Calculated properties

SnAl3Ga2Sr5 (P-6m2), neutral Al vacancy, cell size N_atoms = 33 by r2SCAN → density of states within about 0.4 eV of the Fermi energy 0.321 states/eV per atom
GaAuHf4N2 (P-6m2), Ge replacing Ga, 1 of 4 replaced by r2SCAN → density of states within about 0.4 eV of the Fermi energy 0.321 states/eV per atom
Co6PdPt5 (Immm) by PBEsol → density of states within about 0.4 eV of the Fermi energy 1.178 states/eV per atom, near-EF spin polarization -57.27 %, highest spin magnetic moment among all atomic sites 1.882 μ_B
PbSn2InCo2 (Cmmm) by optB88-vdW → density of states within about 0.4 eV of the Fermi energy 0.758 states/eV per atom
SnAl4Y (F-43m) by MVS → density of states within about 0.4 eV of the Fermi energy 0.504 states/eV per atom
Pd3Co11 (P3m1) by TM → density of states within about 0.4 eV of the Fermi energy 0.854 states/eV per atom, near-EF spin polarization -61.07 %, highest spin magnetic moment among all atomic sites 1.790 μ_B
L12 Pt3Ti (Pm-3m), Zr replacing Pt, x_Zr = 16.7% by PBEsol+SOC → density of states within about 0.4 eV of the Fermi energy 0.762 states/eV per atom
Pd4Mo4W7V (I4mm) by HSE06 (remark: doubtful: the average over energy may be far from the value at the Fermi level itself, and can even change the other way) → density of states within about 0.4 eV of the Fermi energy 0.555 states/eV per atom
MoZrS4 (P-3m1), N replacing S (site 4 of 4), 1 of 32 replaced by HSE06 → density of states within about 0.4 eV of the Fermi energy 0.126 states/eV per atom
MgLa2CBi (P4/mmm), Sn replacing Mg, 1 of 6 replaced by HSE06 → density of states within about 0.4 eV of the Fermi energy 0.331 states/eV per atom
In2Al2N3Sb (Pm) by HSEsol → density of states within about 0.4 eV of the Fermi energy 0.107 states/eV per atom
Cu2AgAu (P4/mmm), neutral Au vacancy, cell size N_atoms = 32 by vdW-DF-cx → density of states within about 0.4 eV of the Fermi energy 0.282 states/eV per atom
Sn3Zr5Si (P6_3/mcm), Sb replacing Sn, 1 of 12 replaced by HISS → density of states within about 0.4 eV of the Fermi energy 0.414 states/eV per atom
CoRh2W (Amm2), Cu replacing Co, 1 of 8 replaced by GAM → density of states within about 0.4 eV of the Fermi energy 0.689 states/eV per atom, near-EF spin polarization -15.34 %, net spin magnetic moment per cell 6.057 μ_B, highest spin magnetic moment among all atomic sites 1.180 μ_B
Mg3Y3PtCuAl (P3), neutral Y vacancy, 27-atom cell by optB88-vdW → density of states within about 0.4 eV of the Fermi energy 0.717 states/eV per atom
Ti4PbZnN2 (P-6m2) by HSE06 → density of states within about 0.4 eV of the Fermi energy 0.450 states/eV per atom
VWPt6 (P-6m2), Ni substituting for Pt (site 2 of 2), 1 in 18 by HSE06 → density of states within about 0.4 eV of the Fermi energy 0.431 states/eV per atom
ZrTiCuS4 (Imma) by HSE06 → density of states within about 0.4 eV of the Fermi energy 0.373 states/eV per atom
ordered Sn0.5Ge0.5Se2, Sb replacing Sn in a sheet, x_Sb = 25% by WC → density of states within about 0.4 eV of the Fermi energy 0.232 states/eV per atom
orthorhombic tungsten diphosphide, Ag replacing W, x_Ag = 8.33% by optB88-vdW (remark: doubtful: the average over energy may be far from the value at the Fermi level itself, and can even change the other way) → density of states within about 0.4 eV of the Fermi energy 0.241 states/eV per atom
AlZn2Te4 (P-42m) by rev-vdW-DF2 → density of states within about 0.4 eV of the Fermi energy 0.550 states/eV per atom
Ta3NbMoS10 (R3m), neutral S vacancy (site 6 of 10), 45-atom cell by HSE12 → density of states within about 0.4 eV of the Fermi energy 0.361 states/eV per atom
ScY2MgC (P4/mmm), Hf replacing Sc, 1 of 6 replaced by HSE06 → density of states within about 0.4 eV of the Fermi energy 0.602 states/eV per atom
A15 PdV3 by BEEF-vdW → density of states within about 0.4 eV of the Fermi energy 1.376 states/eV per atom